Computed values

| crystal | system | theory | remark | quadrupole coupling C_Q of ¹¹⁵In [MHz] |
|---|---|---|---|---|
| a-InGaZnO4 | In atom (bonded to 5 O; 3.05 Å from the defect) at interstitial H (charge +1; as a hydroxyl; nearest metals Ga at 2.5 Å, Zn at 2.5 Å, Zn at 2.7 Å, Ga at 2.8 Å and Ga at 3.0 Å) | HSE06 on r²SCAN geometries | such values missed their lab check, which had only other elements; a learned potential made the glass; includes a lasting rearrangement of the glass | 124 |